{"compound": "Ca₄IrO₆", "space_group": "No. 167", "system": "Cd dopant on an Ir site, 1 in every 4 substituted", "method": "HSE06", "remark": "doubtful: it includes the strain energy of another functional's geometry", "substitutional energy [eV]": 1.82}
{"compound": "Sr₃Fe₂CoO₉", "space_group": "No. 164", "system": "La dopant on a Sr site (site 1 of 2), 1 in every 9 substituted", "method": "r2SCAN", "substitutional energy [eV]": -3.17}